| compound | symmetry | case | method | remark | result | measured |
|---|---|---|---|---|---|---|
| MnCoNi6 | P4/mmm | - | LDA | - | electronic density of states near the Fermi level (within about 0.2 eV) 1.276 states/eV per atom; spin polarization around the Fermi energy -55.24 %; largest single-site spin moment (m_max) 3.159 Bohr magnetons | - |
| Mo2SSe3 | P-3m1 | - | rVV10 | - | computed VBM–CBM gap 0.47 eV | - |
| Ti2MoRu | P4/mmm | - | MACE-MPA-0 (machine-learned potential) | - | softest optical mode frequency at q = 0 (negative if unstable) 135.8 cm^-1 | - |
| InP | P63/mmc | - | GGA-PBE | - | ρ_calc 5.603 g cm⁻³; average nearest-neighbor distance 2.786 Å; unit cell dimension a 3.884 Å; lattice parameter c 6.616 Å; minimum nearest-neighbour distance for In 2.786 Å | InP (F-43m): density 4.79 g/cm³ (theoretical density) |
| CaH2O2 | - | two-dimensional structure | PW91 | without LO-TO splitting | highest Γ-point phonon frequency 3876 cm^-1 | - |
| HfZrO4 | Pc | -1% uniaxial strain along [010] | AM05 | - | V/N 11.0 Å^3/atom | - |
| As2Pb2O7 | Fd-3m | - | GGA-PBE | - | V/N 13.0 Å^3/atom | - |
| Fe2CoNi | P4/mmm | -0.5% biaxial strain in the (001) plane | MEAM (force field) | - | V/N 11.4 Å^3/atom | - |
| Re3MoS4Se4 | Pm | - | optB88-vdW | - | electronic density of states near the Fermi level (within about 0.4 eV) 0.378 states/eV per atom | - |
| Li2AgAl | F-43m | - | WC | - | electronic density of states near the Fermi level (within about 0.2 eV) 0.321 states/eV per atom; average Fermi velocity 9.953 10⁵ m/s | - |
| GeSi5C6 | P3m1 | - | PET-OMat-S (machine-learned potential) | - | E_form -0.15 eV/atom | - |
| AlVO4 | Cmmm | - | GW (G0W0@PBE) | - | computed VBM–CBM gap 1.38 eV | - |